| Crystal | Space group | Theory | Remark | ΔE_mix vs. Pbcn GeO2 and Pbcn ZrO2 [meV per atom] |
|---|---|---|---|---|
| ZrGeO4 | P4/nbm | rigid-ion Morse (force field) | doubtful: the cell and its end members may not have kept one structure | 79.17 |